{"compound": "ZrSiO4", "space_group": "I41/amd", "system": "Cr_Zr center, with the pure elements as reservoirs", "method": "HSE", "remark": "a hybrid suits this metal reservoir poorly; not checked against measurements", "defect formation energy at mid-gap [eV]": 6.03, "most stable charge state with the Fermi level at midgap [e]": -1, "defect formation energy of the +1 charge state for E_F at the valence band edge [eV]": 7.38, "defect formation energy of the 0 charge state for E_F at the valence band edge [eV]": 7.96, "defect formation energy of the -1 charge state for E_F at the valence band edge [eV]": 9.26, "defect formation energy of the -2 charge state for E_F at the valence band edge [eV]": 13.63}
{"compound": "aqueous cleavage of the Si-C bond of SiF3-CH=CH2 (a cluster model of a low-k film, as made or after a plasma) by acid hydrolysis with H3O⁺", "system": "3 further explicit waters, etchant at 1 mol/L, associative path", "method": "DLPNO-CCSD(T)/CBS//B3LYP-D4 plus ωB97M-V/SMD solvation", "remark": "this method missed its lab check; the change with temperature is unreliable; probably too high, as the hydronium must stay beside the bond", "log10(k_Eyring/s⁻¹) per bond at 80 °C with 1 mol/L etchant": -13.3, "log10(k_Eyring/s⁻¹) per bond at 160 °C with 1 mol/L etchant": -10.5}
{"compound": "Al(C2H5)3* → Al(C2H5)2* + C2H5* on Al-terminated RuAl(100) with 1.9 PF3 nm⁻² preadsorbed", "system": "1.07 nm² cell", "method": "harmonic transition-state theory on RPBE//rev-vdW-DF2", "remark": "no saddle, and the path may rise further; may be too fast, as any rise to the separated fragments isn't counted", "base-10 logarithm of the reaction probability per incident gas molecule at 300 °C, if not blocked by the layer": -10.2}
{"compound": "heavily tellurium-doped GaAlAs2 (P-4m2) with 6.25% arsenic-site substitution (1.4×10²¹ cm⁻³)", "system": "ordered alloy, periodic array of neutral dopants, at the undoped r2SCAN lattice, no spin-orbit coupling", "method": "HSE06 on r²SCAN geometries", "remark": "not checked against measurements", "v_doped/v_undoped (band velocity at the Fermi surface, supercell folding corrected)": 0.99, "spectral weight of the band crossing E_F after unfolding [%]": 98, "Te contribution to the band at the Fermi level [%]": 4.1, "percentage contribution of the replaced atom to the undoped band at the Fermi level [%]": 2.5}
{"compound": "reaction CoCp(CO)2* → Co(cyclo[CCHCHCHCH])(CO)2* + H* on Si-terminated CoSi2(111) precovered with 6.1 I per nm²", "system": "1.49 nm² cell", "method": "harmonic transition-state theory on r²SCAN+rVV10//rev-vdW-DF2", "remark": "the same calculation in rev-vdW-DF2 missed its lab check on clean surfaces' barriers; the layer rearranges into a higher form than its reference, and a lower one may exist; the search may have missed a lower arrangement of the layer; may be too fast, as any rise to the separated fragments isn't counted", "log10 of the rate constant of the forward reaction in s⁻¹ at 200 °C": -4.0, "log10 of the rate constant of the forward reaction in s⁻¹ at 300 °C": -1.3, "log10 of the rate constant of the forward reaction in s⁻¹ at 400 °C": 0.7, "base-10 logarithm of the reaction probability per incident gas molecule at 300 °C, if not blocked by the layer": -13.5}
{"compound": "(0001) surface of β-Si3N4 bearing 6.0 NH2 and 6.0 NH per square nanometer", "system": "band of the N-H stretch of hydrogen-bonded NH2 bonded to Si (the lower in wavenumber of 2 such; one mode per cell) at the reacting site before the step N-Hf(NH2)(NMe2)2* + NH3 → N-Hf(NH2)2(NMe2)* + HNMe2 (earlier: Hf(NMe2)4 binds at N-H and loses NMe2 as HNMe2, then NH3 replaces the grafted group's NMe2 with NH2, releasing HNMe2), 1.5 nm² cell", "method": "GGA-PBEsol", "average interatomic distance in the bonds that stretch [angstrom]": 1.041}
{"compound": "sphalerite (ZnS)", "system": "V_S–H_i center, charge -1, atom: S with 4 Zn at 2.31 to 2.69 Å, 3.6 Å from the defect", "method": "PBEsol ΔSCF on r²SCAN geometries", "remark": "such values missed their lab check, which had only other elements", "S 2p binding energy shift with respect to the pristine bulk [eV]": -0.56}
{"compound": "TiSi2", "space_group": "Fddd", "system": "C54 structure, axes b < a < c, in uniaxial strain normal to (010), lateral lattice held", "method": "r²SCAN", "d(Ti–Si) of the most stretched bond at tensile strain ε = 15% [angstrom]": 3.071}
{"compound": "Si–N bond cleavage in SiF3-NHSiH3 (silicon nitride cluster model) via acid hydrolysis with aqueous H3O⁺", "system": "1 further explicit water, etchant at 1 mol/L, associative path", "method": "DLPNO-CCSD(T)/CBS//B3LYP-D4 plus ωB97M-V/SMD solvation", "remark": "this method missed its lab check; the change with temperature is unreliable; with so few waters the barrier may be far off; ωB97M-V's Si-N barriers are far below those from measured etch rates", "log10(k_Eyring/s⁻¹) per bond at 80 °C with 1 mol/L etchant": 4.2, "log10(k_Eyring/s⁻¹) per bond at 160 °C with 1 mol/L etchant": 4.7}
{"compound": "GaAs(110), with one OH on each top Ga and one H on each top As", "system": "reaction O-H* + Ti(NMe2)4 → O-Ti(NMe2)3* + HNMe2 (first ligand exchange), 1.35 nm² cell", "method": "HSE06-D3(BJ)//r²SCAN+rVV10", "remark": "r2SCAN+rVV10 missed its lab check on barriers; the path ends above the lowest product, and the step's own rise may be far lower", "overall barrier height, largest energy difference between any state and a later, higher one, counting desorption [eV]": 0.28}
{"compound": "reduced-density amorphous InGaZnO4 (ρ = 5.24 g cm⁻³)", "system": "O atom (bonded to 2 In and 1 Ga; 3.35 Å from the defect) at an O vacancy holding two H (charge 0; as two H on metals; the missing O was bonded to 1 In, 1 Ga and 1 Zn; nearest metals Ga at 1.7 Å, Zn at 2.0 Å, In at 2.6 Å, Zn at 3.0 Å and In at 3.6 Å)", "method": "LAK on r²SCAN geometries", "remark": "such values missed their lab check; a learned potential made the glass; includes a lasting rearrangement of the glass", "C_Q (e²qQ/h) of ¹⁷O [MHz]": 4.19}
{"compound": "free-standing ZrO2 slab (parent phase: tetragonal P42/nmc, orientation: (101), cation layers: 6)", "system": "indexed on a 3.6 × 3.6 × 5.2 Å cell, with 2 H2O taken up on each face, doped with 1 La for Zr and 1 interstitial H per 45 Å² cell, dopants in the outermost cation layer", "method": "one-shot HSE06 on r²SCAN+rVV10 orbitals and geometries", "remark": "not checked against measurements; includes a lasting rearrangement of the host; sensitive to the arrangement of H; the k-mesh can miss a band edge", "vacuum level on the side nearer the dopants minus the valence band edge energy [eV]": 7.18, "IE (face away from the dopants) [eV]": 7.70, "depth of the conduction band minimum below the vacuum level of the face near the dopants [eV]": 1.28, "electron affinity (E_vac − E_C), far face [eV]": 1.80, "computed energy band gap (counting any surface states) [eV]": 5.9}
{"compound": "dissociation of adsorbed Al(CH3)2Cl into adsorbed Al(CH3)Cl and CH3 on mixed Al/Co-terminated CoAl(110) precovered with 14.3 aluminum atoms per nm²", "system": "0.91 nm² cell", "method": "rev-vdW-DF2", "remark": "this method missed its lab check on clean surfaces' barriers; it may split as it lands", "activation energy (E_a) relative to the adsorbed reactant state [eV]": 0.08}
{"compound": "gas-phase adduct of MoOCl4 with CH3CH2OH preceding protonolysis to MoO(CH3CH2O)Cl3 and HCl", "system": "singlet", "method": "ωB97M-V//ωB97X-D3(BJ)", "remark": "not checked against measurements", "enthalpy change from the free reactants at 298 K [kJ mol⁻¹]": -70.5}
{"compound": "free-standing (001) slab of polar orthorhombic (Pca21) ZrO2 with 12 cation layers", "system": "polar axis c, with 1 × (F⁻ added on the positive face and O replaced by F on the negative face) per 27 Å² cell", "method": "r²SCAN+rVV10", "remark": "not checked against measurements; rough, as the bare film leaves this phase", "reaction energy ΔE_r of the bare film with HF, releasing H2O, per pair of charges placed on the faces (negative if exothermic) [eV]": -2.398}
{"compound": "clean Mo(110) surface", "system": "band of the rock of CH3 bonded to three Mo (the higher in wavenumber of 2 such; one mode per cell) at the reacting site after the step Pt(MeCp)Me3 → Pt(MeCp)Me2* + Me*, 1.1 nm² cell", "method": "rev-vdW-DF2", "remark": "such values missed their lab check in r2SCAN+rVV10; other bonds also changed, which the equation doesn't show; the product may have lower forms", "band position (harmonic approximation) [1/cm]": 660}
{"compound": "amorphous HfF4", "system": "ligand transfer F* + BBr3 → Br* + BFBr2, which hands Br to a top Hf atom (originally bonded to 6 F), 1.39 nm² cell", "method": "transition-state theory on r²SCAN+rVV10", "remark": "this method missed its lab check on barriers; one site of one small amorphous model", "base-10 logarithm of the forward rate per unoccupied site in s⁻¹, from the gas at 1 Torr, 150 °C": 4.1, "base-10 logarithm of the forward rate per unoccupied site in s⁻¹, from the gas at 1 Torr, 250 °C": 3.4, "base-10 logarithm of the forward rate per unoccupied site in s⁻¹, from the gas at 1 Torr, 350 °C": 2.9}
{"compound": "Hf on Si's site near the interface of monoclinic HfO2(001) on amorphous SiO2", "system": "1.6 Å into the amorphous SiO2 from interface 2, at a site bonded to 4 O", "method": "r²SCAN", "remark": "one site in one model; one charge is only metastable; includes a wider rearrangement of the stack; not converged with the cell's size; the same calculation in HSE06 missed its lab check", "defect level (-1/-2) measured from the valence band edge of monoclinic HfO2 [eV]": 4.89}
{"compound": "elementary step Ru(acac)2(CO)2(ads) → Ru(acac)(CO)2(ads) + acac(ads) on Si-precovered Ru(0001) (12.6 Si/nm²)", "system": "1.59 nm² cell, acac: acetylacetonate", "method": "rev-vdW-DF2", "remark": "this method missed its lab check on clean surfaces' barriers; the layer has a lower arrangement that the search missed; the search may have missed a lower arrangement of the layer; the path may rise further; only an estimate, as no saddle converged", "E_a,app (from the gas-phase reactant) [eV]": -0.27}
{"compound": "MoO2Br2* on tetragonal MoSi2(110) (Mo/Si termination)", "method": "rev-vdW-DF2", "remark": "this method missed its lab check", "surface binding energy of the adsorbate, E_b (negative if bound) [eV]": -3.97, "formation energy relative to Mo(s), HBr(g), H2O(g) and H2(g) [eV]": -4.60}
{"compound": "the reaction SiH3Cl* → SiH3* + Cl* on Ru/Si-terminated CsCl-type RuSi(110) precovered with 3.1 PF3 per nm²", "system": "0.97 nm² cell", "method": "RPBE//rev-vdW-DF2", "remark": "not checked against measurements; it may split as it lands", "Δ_rE for separately adsorbed species [eV]": 0.38}
{"compound": "HfN", "space_group": "Fm-3m", "system": "random substitution of nitrogen by fluorine, 12.0 per 100 lattice sites, or 24% of the N sites", "method": "r²SCAN on PBEsol geometries", "remark": "the lattice partly rebuilt itself on relaxing; a cell changed shape, which a film might not allow", "rough proportion of the projected density of states (PDOS) at the Fermi energy due to hafnium [%]": 87, "rough proportion of the projected density of states (PDOS) at the Fermi energy due to nitrogen [%]": 11, "rough proportion of the projected density of states (PDOS) at the Fermi energy due to fluorine [%]": 2}
{"compound": "3C-SiC", "space_group": "F-43m", "system": "Y on Si's site, neutral, 1 unpaired electron, 1e20 defects/cm³", "method": "r²SCAN + T-matrix and Boltzmann transport", "remark": "this method missed its lab check; leaves out scattering by the defect's spin or reorientation", "average defect scattering rate of 2 THz phonons from mass contrast alone [ns⁻¹]": 0.37, "average defect scattering rate of 3 THz phonons from mass contrast alone [ns⁻¹]": 2.5, "average defect scattering rate of 4 THz phonons from mass contrast alone [ns⁻¹]": 14, "average defect scattering rate of 6 THz phonons from mass contrast alone [ns⁻¹]": 270, "average defect scattering rate of 8 THz phonons from mass contrast alone [ns⁻¹]": 100, "average defect scattering rate of 12 THz phonons from mass contrast alone [ns⁻¹]": 54}
{"compound": "Si(111):Cl with a single Cl on every topmost Si atom", "system": "Al atom (in C4H10AlO; bonded to O and C, and to Cl of the surface) of reacted AlMe2(OiPr) (split into C4H10AlClO (with Cl from the slab, with no bond to the surface) and CH3 (on Si)), coverage 0.87 per nm²", "method": "PBEsol ΔSCF on r²SCAN+rVV10 geometries", "remark": "its lab check passed, but had no case like this; its calibration, in a metal, may not carry over; other products may be lower", "Al 2p3/2 binding energy (referenced to the vacuum level of the adsorbate-free surface, calibrated to one measured line) [eV]": 79.51}
{"compound": "free-standing ZrO2 slab (parent phase: tetragonal P42/nmc, orientation: (101), cation layers: 6)", "system": "indexed on a 3.6 × 3.6 × 5.2 Å cell, bare, doped with 2 Ga for Zr and 1 O vacancy per 45 Å² cell, dopants in the middle layers", "method": "r²SCAN on r²SCAN+rVV10 geometries", "remark": "not checked against measurements; the doped film is only metastable", "solution energy per gallium atom from β-Ga2O3, releasing monoclinic ZrO2 [eV per Ga]": 0.963, "doping-induced change in vacuum-level offset (absolute value) [eV]": 0.07}
{"compound": "hydrogen-terminated Ge(111) surface", "system": "reaction GaCH3(g) + H* → GaH(CH3)* (insertion in a surface bond) at a surface Ge atom, 1.25 nm² cell", "method": "transition-state theory on HSE06-D3(BJ)//r²SCAN+rVV10", "remark": "not checked against measurements", "log10 of the rate in s⁻¹ per unoccupied site for gas-phase reactant at 1 Torr crossing the barrier at 300 °C": 0.0, "log10 of the rate in s⁻¹ per unoccupied site for gas-phase reactant at 1 Torr crossing the barrier at 400 °C": 0.4, "log10 of the rate in s⁻¹ per unoccupied site for gas-phase reactant at 1 Torr crossing the barrier at 500 °C": 0.6, "base-10 logarithm of the rate constant (s⁻¹) at 300 °C, with the adsorbed state as the initial state": 6.2, "base-10 logarithm of the rate constant (s⁻¹) at 400 °C, with the adsorbed state as the initial state": 7.1, "base-10 logarithm of the rate constant (s⁻¹) at 500 °C, with the adsorbed state as the initial state": 7.7}
{"compound": "bare InP(110)", "system": "surface In atom (bonded to 3 P, and to C of the adsorbate; level with the adsorbate-free surface's top heavy atom) beside the adsorbed product of the step AlMe3 → AlMe2* + Me*, coverage 0.68 per nm²", "method": "r²SCAN on r²SCAN+rVV10 geometries", "remark": "the product may have lower forms", "Bader atomic charge q(In) in the electronic ground state [e]": 1.03, "net Bader charge of the core-ionized indium atom, core-hole charge included [e]": 1.20}
{"compound": "transition state for the insertion reaction TiI4 + GeH2 → Ti(GeH2I)I3 in the gas phase", "system": "singlet path, step 2 of 2", "method": "ωB97X-D3(BJ)", "r(Ti–I) of the scissile bond [angstrom]": 3.72, "Mayer bond order for the titanium–iodine bond that undergoes cleavage in the reaction": 0.13, "Ti-Ge internuclear distance for the bond formed in going from reactants to products [angstrom]": 2.51, "MBO(Ti–Ge) for the bond formed during the reaction": 0.92, "Ge-I internuclear distance for the bond formed in going from reactants to products [angstrom]": 2.51, "MBO(Ge–I) for the bond formed during the reaction": 0.99}
{"compound": "gaseous SnOF2", "system": "name: difluorooxotin", "method": "binary-encounter-Bethe (BEB) theory on G0W0 levels//ωB97X-D3(BJ)", "remark": "not checked against measurements", "position of the maximum in the electron ionisation cross-section [eV]": 96}
{"compound": "In-Ga-O in the amorphous phase (In:Ga at. ratio 1:2)", "system": "In atom (bonded to 6 O; 3.01 Å from the defect) at interstitial H (charge +1; as a hydroxyl; nearest metals Ga at 2.4 Å, In at 2.8 Å, Ga at 2.8 Å, In at 3.0 Å and Ga at 3.1 Å)", "method": "HSE06 on r²SCAN geometries", "remark": "such values missed their lab check, which had only other elements; a learned potential made the glass", "C_Q (e²qQ/h) of ¹¹⁵In [MHz]": -359}
{"compound": "P63mc GaN containing 2.7×10²¹ cm⁻³ of Hf_Ga substitutional defects (6.25% of Ga sites)", "system": "periodic array of neutral dopants, at the undoped r2SCAN lattice, no spin-orbit coupling", "method": "HSE06 on r²SCAN geometries", "remark": "not checked against measurements", "mean energy of the third-lowest Hf d level in the conduction band (above the valence band edge) [eV]": 6.07, "bottom of the third-lowest Hf d level in the conduction band (above the valence band edge) [eV]": 5.90, "top of the third-lowest Hf d level in the conduction band (above the valence band edge) [eV]": 6.39, "filling of the third-lowest Hf d level in the conduction band [%]": 0.0, "share on Hf of the third-lowest Hf d level in the conduction band [%]": 52}
{"compound": "clean Ir(111) surface", "system": "band of the umbrella of CH3 bonded to Ga (2 modes per cell) at the reacting site after the step GaMe3 → GaMe2* + Me*, 1.0 nm² cell", "method": "rev-vdW-DF2", "remark": "not checked against measurements; the product may have lower forms", "I_IR per cell (E ⊥ surface) [km/mol]": 8.4}